First-principles data

Calculations on 2 added Cl at a regular Si-Si bond near the nitridated SiO2/Si(001) interface (1.2 Å on the silicon side of interface no. 1) with HSE06 (remark: one site in one model; the passivant doesn't stay bonded at the defect; the defect moves or rebonds away from this site; this method missed its lab check) yield a 0/-2 CTL with respect to the VBM of Si of 1.11 eV. With HSE06, we obtain for Hf on Si's site near the interface of HfO2 on Si(001) (8.1 Å into the Si from interface 2, the lower (001) face of Si against HfO2, at a site bonded to 4 Si) (remark: one site in one model; a metastable level; includes a wider rearrangement of the stack; its depth differs with its charge) a +2/+1 CTL with respect to the VBM of Si of 0.15 eV, an Ec − E(+2/+1), Si of 0.98 eV, a (+2/+1) charge transition level above the VBM of amorphous HfO2 of 2.92 eV and an EC − Et (+2/+1, a-HfO2) of 2.63 eV. With HISS, we obtain for an O vacancy with added S near the interface of HfO2/SiO2 on Si(001) (0.1 Å into the amorphous SiO2 from interface 1, the upper (001) face of Si against SiO2) (remark: one site in one model; a metastable level in HSE06; the defect moves or rebonds away from this site; includes a wider rearrangement of the stack; the same calculation in HSE06 missed its lab check) a +2/+1 CTL with respect to the VBM of Si of 0.42 eV. With HISS, we obtain for an N vacancy near the Si2N2O-on-Si(001) interface after O addition to the defect (0.2 Å on the silicon side of interface no. 1) (remark: one site in one model; the same calculation in HSE06 missed its lab check) a +1/0 CTL with respect to the VBM of Si of 0.88 eV.